Simulation summary

- aluminum nitride, S-vacancy pair (S(N)–v(N)): hybrid DFT (HSE06) net spin moment (charge +3) 1 μB, net spin moment (charge +2) 0 μB, net spin moment (charge +1) 1 μB, net spin moment (charge 0) 0 μB, net spin moment (charge -1) 1 μB, net spin moment (charge -2) 0 μB